cubic AuAg<sub>2</sub>Sn (space group Fm-3m) by PBEsol → density of electronic states g(E) within roughly 0.2 eV on either side of the Fermi level 0.274 states/eV per atom, average v<sub>F</sub> 11.07 10⁵ m/s
orthorhombic Ti<sub>2</sub>WMoSi<sub>4</sub> (space group Pmm2), biaxial ε<sub>∥</sub> = -1.5%, (001) plane by PBEsol → density of electronic states g(E) within roughly 0.2 eV on either side of the Fermi level 0.440 states/eV per atom, total energy per atom referenced to zero strain 6.052 meV atom⁻¹, average in-plane stress (tensile positive) -4.288 GPa
hexagonal WTaS<sub>4</sub> (space group P-6m2) by SCAN → density of electronic states g(E) within roughly 0.2 eV on either side of the Fermi level 0.377 states/eV per atom
orthorhombic ZrTiNb<sub>2</sub>Si<sub>4</sub> (space group Pmm2) by PBE → density of electronic states g(E) within roughly 0.2 eV on either side of the Fermi level 0.488 states/eV per atom
monoclinic Zr<sub>2</sub>Nb<sub>2</sub>Si<sub>3</sub>Ge (space group Pm), lattice fixed to that of Ti<sub>2</sub>Nb<sub>2</sub>Si<sub>3</sub>Ge by optB88-vdW (remark: doubtful: the average over energy may be far from the value at the Fermi level itself, and can even change the other way) → density of electronic states g(E) within roughly 0.2 eV on either side of the Fermi level 0.435 states/eV per atom
VTe2, sheet, +2.25% uniaxial strain in its plane, at right angles to a shortest lattice vector, other dimensions held by LDA (remark: doubtful) → density of electronic states g(E) within roughly 0.2 eV on either side of the Fermi level 0.715 states/eV per atom, DOS spin polarization near E<sub>F</sub> -12.03 %
Li4NiHg2Sn (space group R3m) by PBEsol → density of electronic states g(E) within roughly 0.2 eV on either side of the Fermi level 0.335 states/eV per atom, Hill shear modulus 27.43 GPa, VRH Young's modulus 72.31 GPa, C<sub>11</sub> 120.5 GPa, C<sub>12</sub> 44.43 GPa, C<sub>13</sub> 35.67 GPa
rhombohedral ZrSi<sub>4</sub>CGe<sub>4</sub> (space group R3m) by MS2 → density of electronic states g(E) within roughly 0.2 eV on either side of the Fermi level 0.431 states/eV per atom
NiSi2 (space group Fm-3m), +2% biaxial strain in the (001) plane, other dimensions held by PBE → density of electronic states g(E) within roughly 0.2 eV on either side of the Fermi level 0.304 states/eV per atom, average v<sub>F</sub> 6.939 10⁵ m/s
cubic Se (space group Pm-3m) by PBE → density of electronic states g(E) within roughly 0.2 eV on either side of the Fermi level 0.486 states/eV per atom, average v<sub>F</sub> 16.07 10⁵ m/s
tetragonal Sr<sub>2</sub>TiNbO<sub>6</sub> (space group P4/mmm), biaxial ε<sub>∥</sub> = +0.5%, (001) plane by PBEsol → density of electronic states g(E) within roughly 0.2 eV on either side of the Fermi level 0.198 states/eV per atom, total energy per atom referenced to zero strain 0.699 meV atom⁻¹, average in-plane stress (tensile positive) 1.999 GPa
Hf2Nb2TiC5 (space group I4mm), at 4 GPa by SCAN → density of electronic states g(E) within roughly 0.2 eV on either side of the Fermi level 0.254 states/eV per atom
tetragonal Fe<sub>4</sub>CoNi<sub>3</sub> (space group P4mm), biaxial ε<sub>∥</sub> = -1.2%, (100) plane by revPBE → density of electronic states g(E) within roughly 0.2 eV on either side of the Fermi level 0.939 states/eV per atom, DOS spin polarization near E<sub>F</sub> -50.37 %, largest atomic spin magnetic moment 2.512 μ_B
TaW3 (space group Ama2) by PBE → density of electronic states g(E) within roughly 0.2 eV on either side of the Fermi level 0.644 states/eV per atom
In6GeS (space group P-6m2), at 1.5 GPa by LDA → density of electronic states g(E) within roughly 0.2 eV on either side of the Fermi level 0.382 states/eV per atom
fluorite-type CoSi<sub>2</sub>, biaxial ε<sub>∥</sub> = +0.75%, (001) plane by r2SCAN → density of electronic states g(E) within roughly 0.2 eV on either side of the Fermi level 0.332 states/eV per atom, average v<sub>F</sub> 7.735 10⁵ m/s
cubic Au<sub>3</sub>Cd (space group Pm-3m), under 3 GPa pressure by vdW-DF-C09 → density of electronic states g(E) within roughly 0.2 eV on either side of the Fermi level 0.294 states/eV per atom
beta′-AgZn by PBEsol → density of electronic states g(E) within roughly 0.2 eV on either side of the Fermi level 0.251 states/eV per atom, average v<sub>F</sub> 13.97 10⁵ m/s
hexagonal WReS<sub>2</sub>Te<sub>2</sub> (space group P-6m2) by LDA → density of electronic states g(E) within roughly 0.2 eV on either side of the Fermi level 0.394 states/eV per atom
tetragonal CoNi<sub>2</sub>Sn<sub>6</sub> (space group I4/mmm) by WC → density of electronic states g(E) within roughly 0.2 eV on either side of the Fermi level 0.404 states/eV per atom
monoclinic CoPt<sub>3</sub>GeSi<sub>3</sub> (space group Pm) by PW91 → density of electronic states g(E) within roughly 0.2 eV on either side of the Fermi level 0.305 states/eV per atom
trigonal RuMo<sub>2</sub>Si<sub>6</sub> (space group P-3m1), under 1.5 GPa pressure by PBEsol → density of electronic states g(E) within roughly 0.2 eV on either side of the Fermi level 0.534 states/eV per atom
monoclinic Ir<sub>2</sub>PtNiSi<sub>4</sub> (space group Pm) by r2SCAN → density of electronic states g(E) within roughly 0.2 eV on either side of the Fermi level 0.169 states/eV per atom
cubic Sb (space group Pm-3m), under 1 GPa pressure by LDA (remark: doubtful) → density of electronic states g(E) within roughly 0.2 eV on either side of the Fermi level 0.494 states/eV per atom